r2SCAN gives an O atom (bonded to 2 In and 2 Zn at 2.01 to 2.20 Å) in low-density a-InGaZnO₄ model with ρ = 5.24 g·cm⁻³ (quenched, defect-free, sample ID 4) (remark: such values missed their lab check; a learned potential made the glass) a C_Q(¹⁷O) of 3.06 MHz and a quadrupolar asymmetry parameter ηQ of 0.46.
r2SCAN predicts that an O atom (bonded to 2 In and 1 Ga; 2.78 Å from the defect) at interstitial H (charge -1; as a hydroxyl; nearest metals Zn at 2.3 Å, Zn at 2.4 Å, In at 2.5 Å, Ga at 2.6 Å and Ga at 2.8 Å) in a-InGaZnO (In:Ga:Zn = 1:1:2) (remark: such values missed their lab check; a learned potential made the glass; it may ionize in a larger cell; metals trap two of the electrons, and in HSE06 such forms are almost never as stable as charge +1) has a C_Q(¹⁷O) of 4.80 MHz and a quadrupolar asymmetry parameter ηQ of 0.28.
r2SCAN gives an O atom (bonded to 3 In and 1 Zn at 2.04 to 2.43 Å) in a-InGaZnO (In:Ga:Zn = 2:2:1) (quenched, defect-free, sample ID 6) (remark: such values missed their lab check; a learned potential made the glass) a C_Q(¹⁷O) of 3.86 MHz and a quadrupolar asymmetry parameter ηQ of 0.75.
LAK on r2SCAN geometries gives an O atom (bonded to 1 In and 3 Zn; 3.93 Å from the defect) at an O vacancy holding two H (charge 0; as two H on metals; the missing O was bonded to 2 Ga and 1 Zn; nearest metals Zn at 1.9 Å, Ga at 1.9 Å, Ga at 2.1 Å, Ga at 3.0 Å and Ga at 3.1 Å) in amorphous In-Ga-Zn oxide (In:Ga:Zn = 1:1:4) (remark: such values missed their lab check; a learned potential made the glass; includes a lasting rearrangement of the glass) a C_Q(¹⁷O) of 2.97 MHz.
r2SCAN gives an O atom (bonded to 2 Ga and 1 Zn; to 1 Ga and 2 Zn without the defect; 2.02 Å from the defect) at an O vacancy holding one H (charge +1; as H on metal; the missing O was bonded to 2 Ga and 1 Zn; nearest metals Zn at 1.9 Å, Ga at 2.1 Å, Ga at 2.2 Å, Ga at 3.2 Å and Zn at 3.2 Å) in amorphous Ga-Zn-O with Ga:Zn = 1:1 (remark: such values missed their lab check; a learned potential made the glass; the sign means little, as η is near 1) a C_Q(¹⁷O) of 3.71 MHz and a quadrupolar asymmetry parameter ηQ of 0.97.
LAK on r2SCAN geometries gives an O atom (bonded to 2 In and 1 Ga; 2.73 Å from the defect) at an O vacancy (charge +2; the missing O was bonded to 1 In and 3 Ga; nearest metals In at 2.0 Å, Ga at 2.3 Å, Ga at 2.5 Å, Ga at 2.6 Å and Ga at 2.9 Å) in amorphous In-Ga-O with In:Ga = 1:1 (remark: such values missed their lab check; a learned potential made the glass; the sign means little, as η is near 1) a C_Q(¹⁷O) of -4.15 MHz.
r2SCAN gives an O atom (bonded to 3 In and 1 Ga; 2.76 Å from the defect) at interstitial H (charge +1; as a hydroxyl; nearest metals In at 2.5 Å, In at 2.6 Å, Ga at 2.6 Å, In at 2.6 Å and In at 2.7 Å) in amorphous In-Ga-O with In:Ga = 2:1 (remark: such values missed their lab check; a learned potential made the glass) a C_Q(¹⁷O) of 2.04 MHz and a quadrupolar asymmetry parameter ηQ of 0.60.
r2SCAN gives an O atom (bonded to 2 In, 1 Ga and 1 Zn; 3.43 Å from the defect) at interstitial H (charge +1; as a hydroxyl; nearest metals Ga at 2.5 Å, Ga at 2.5 Å, In at 2.6 Å, Ga at 2.9 Å and Ga at 3.3 Å) in a-InGaZnO (In:Ga:Zn = 1:2:1) (remark: such values missed their lab check; a learned potential made the glass) a C_Q(¹⁷O) of 2.71 MHz and a quadrupolar asymmetry parameter ηQ of 0.85.
HSE06 on r2SCAN geometries gives an O atom (bonded to 1 In, 2 Ga and 1 Zn; 2.31 Å from the defect) at interstitial H (charge -1; as H on metal; nearest metals Ga at 1.8 Å, In at 1.8 Å, Zn at 2.5 Å, In at 2.8 Å and Ga at 2.8 Å) in a-InGaZnO (In:Ga:Zn = 4:2:3) (remark: such values missed their lab check; a learned potential made the glass; usually not the lowest form at this charge) a C_Q(¹⁷O) of -2.31 MHz.
HSE06 on r2SCAN geometries predicts that an O atom (bonded to 1 Ga and 2 Zn; 3.10 Å from the defect) at interstitial H (charge -1; as H on metal; nearest metals Ga at 1.6 Å, Zn at 1.9 Å, Zn at 2.6 Å, Ga at 2.7 Å and Ga at 3.1 Å) in a-InGaZnO (In:Ga:Zn = 1:3:6) (remark: such values missed their lab check; a learned potential made the glass; usually not the lowest form at this charge) has a C_Q(¹⁷O) of 4.44 MHz.
HSE06 on r2SCAN geometries predicts that an O atom (bonded to 3 Ga; 3.67 Å from the defect) at an O vacancy (charge +2; the missing O was bonded to 3 Ga; nearest metals Ga at 1.9 Å, Ga at 2.0 Å, Ga at 2.1 Å, Ga at 2.7 Å and Ga at 2.9 Å) in amorphous Ga₂O₃ (a-Ga₂O₃) (remark: such values missed their lab check; a learned potential made the glass) has a C_Q(¹⁷O) of 5.66 MHz.
LAK on r2SCAN geometries gives an O atom (bonded to 2 In, 1 Ga and 1 Zn; 3.06 Å from the defect) at an O vacancy (charge +2; the missing O was bonded to 1 In, 1 Ga and 2 Zn; nearest metals Zn at 2.1 Å, Zn at 2.2 Å, In at 2.4 Å, Ga at 2.5 Å and In at 3.0 Å) in a-InGaZnO (In:Ga:Zn = 2:1:3) (remark: such values missed their lab check; a learned potential made the glass) a C_Q(¹⁷O) of 3.05 MHz.
HSE06 on r2SCAN geometries gives an O atom (bonded to 3 In and 1 Zn at 2.09 to 2.21 Å) in a-InGaZnO (In:Ga:Zn = 10:1:1) (quenched, defect-free, sample ID 1) (remark: such values missed their lab check; a learned potential made the glass) a C_Q(¹⁷O) of 2.33 MHz.
r2SCAN gives an O atom (bonded to 3 In; to 4 In without the defect; 1.65 Å from the defect) at interstitial H (charge -1; as a hydroxyl; nearest metals In at 2.3 Å, In at 2.6 Å, In at 2.7 Å, In at 2.8 Å and In at 3.0 Å) in amorphous In₂O₃ (a-In₂O₃) (remark: such values missed their lab check; a learned potential made the glass; it may ionize in a larger cell; metals trap two of the electrons, and in HSE06 such forms are almost never as stable as charge +1; includes a lasting rearrangement of the glass) a C_Q(¹⁷O) of 2.37 MHz and a quadrupolar asymmetry parameter ηQ of 0.63.
r2SCAN predicts that an O atom (bonded to 1 In and 2 Ga; 3.99 Å from the defect) at an O vacancy holding one H (charge -1; as H on metal; the missing O was bonded to 4 Ga; nearest metals Ga at 1.7 Å, Ga at 2.0 Å, Ga at 2.2 Å, Ga at 2.2 Å and Ga at 3.3 Å) in amorphous In-Ga-O with In:Ga = 1:2 (remark: such values missed their lab check; a learned potential made the glass; it may ionize in a larger cell; metals trap two of the electrons, and in HSE06 such forms are almost never as stable as charge +1) has a C_Q(¹⁷O) of 4.78 MHz and a quadrupolar asymmetry parameter ηQ of 0.47.
r2SCAN predicts that an O atom (bonded to 3 In and 1 Zn; 2.63 Å from the defect) at interstitial H (charge -1; as a hydroxyl; nearest metals Zn at 2.3 Å, In at 2.6 Å, In at 2.7 Å, In at 3.0 Å and In at 3.0 Å) in a-InGaZnO (In:Ga:Zn = 2:1:1) (remark: such values missed their lab check; a learned potential made the glass; it may ionize in a larger cell; metals trap two of the electrons, and in HSE06 such forms are almost never as stable as charge +1) has a C_Q(¹⁷O) of -2.03 MHz and a quadrupolar asymmetry parameter ηQ of 0.38.